InGa2Sn4 (No. 65); r2SCAN; average Bader volume per In atom 27.1 Å3; average Bader volume per Ga atom 20.3 Å3; average Bader volume per Sn atom 27.5 Å3
Sc3In3ZrSe8 (No. 166); r2SCAN+rVV10; lightness (L*) 68; a* coordinate in CIELAB color space -1; b* (CIELAB color) -3; chroma C* 3
Y4Ti3O12 (No. 2); r2SCAN; theoretical minimum direct energy gap 3.34 eV
La3MgIn (No. 63); r2SCAN; average Bader volume per La atom 32.0 Å3; average Bader volume per Mg atom 26.7 Å3; average Bader volume per In atom 41.1 Å3